Calculated properties

With r²SCAN, we obtain for the tetragonal Co3Ni2Si5 (110) surface in P4/mmm, #123 (7.9 Å film) a density of electronic states g(E) within roughly 0.2 eV on either side of the Fermi level of 0.537 states/eV per atom.

With HSE, we obtain for the (100) surface of Rh2In5 in C2/m (13.2 Å film) a density of electronic states g(E) within roughly 0.2 eV on either side of the Fermi level of 0.363 states/eV per atom.

With LDA, we obtain for HfZr2Ag in P4/mmm a density of electronic states g(E) within roughly 0.2 eV on either side of the Fermi level of 0.771 states/eV per atom.

With r²SCAN, we obtain for the rhombohedral Al4Ir2Mn (0001) surface in R-3m, #166 (13.4 Å film) a density of electronic states g(E) within roughly 0.2 eV on either side of the Fermi level of 0.383 states/eV per atom, a spin polarisation near the Fermi level of -46.24 % and a largest single-site spin moment (m_max) of 3.547 Bohr magnetons.

Calculations on the (010) surface of CaLaIrCu in Amm2 (10.1 Å film) with HSE yield a density of electronic states g(E) within roughly 0.2 eV on either side of the Fermi level of 0.511 states/eV per atom.

Calculations on the monoclinic Ag8Al3 (100) surface in C2/m, #12 (8.8 Å film) with r2SCAN+D3(BJ)-ATM+SOC yield a density of electronic states g(E) within roughly 0.2 eV on either side of the Fermi level of 0.317 states/eV per atom.

Calculations on the tetragonal PSc5Se4 (100) surface in I4/m, #87 (4.3 Å film) with HSE03 (remark: doubtful) yield a density of electronic states g(E) within roughly 0.2 eV on either side of the Fermi level of 0.455 states/eV per atom.

Calculations on rhombohedral LaNiO3 in R-3c, #167 with HSE yield a density of electronic states g(E) within roughly 0.2 eV on either side of the Fermi level of 0.229 states/eV per atom.

Calculations on the orthorhombic CuGeTi (010) surface in Pnma, #62 (5.7 Å film) with GGA-PBEsol yield a density of electronic states g(E) within roughly 0.2 eV on either side of the Fermi level of 0.806 states/eV per atom.

With GGA-PBEsol, we obtain for the trigonal Co9MoTa2 (0001) surface in P-3m1, #164 (6.2 Å film) a density of electronic states g(E) within roughly 0.2 eV on either side of the Fermi level of 1.220 states/eV per atom, a spin polarisation near the Fermi level of -50.13 % and a largest single-site spin moment (m_max) of 0.840 Bohr magnetons.

With HSE, we obtain for a film, in (11-20) orientation, of SSc2Si (about 7 Å thick ({110} on the underlying cubic axes), with Y for the outermost Sc) (remark: doubtful) a density of electronic states g(E) within roughly 0.2 eV on either side of the Fermi level of 0.289 states/eV per atom.

With GGA-PBEsol, we obtain for the (001) surface of NbNiAs in Pnma (10.8 Å film) a density of electronic states g(E) within roughly 0.2 eV on either side of the Fermi level of 0.596 states/eV per atom.

With r²SCAN, we obtain for the beta-LiSn (001) surface (4.3 Å film) a density of electronic states g(E) within roughly 0.2 eV on either side of the Fermi level of 0.528 states/eV per atom.

With HISS, we obtain for the (110) surface of Sc4WRu5 in P4/mmm (8.9 Å film) a density of electronic states g(E) within roughly 0.2 eV on either side of the Fermi level of 0.437 states/eV per atom.

With HSE, we obtain for the (11-20) surface of PdAuBi6 in R-3 (10.5 Å film) a density of electronic states g(E) within roughly 0.2 eV on either side of the Fermi level of 0.328 states/eV per atom.

Calculations on the tetragonal FeHfMnSi2 (100) surface in I-4m2, #119 (7.4 Å film) with LDA yield a density of electronic states g(E) within roughly 0.2 eV on either side of the Fermi level of 0.962 states/eV per atom, a spin polarisation near the Fermi level of -3.91 % and a largest single-site spin moment (m_max) of 2.474 Bohr magnetons.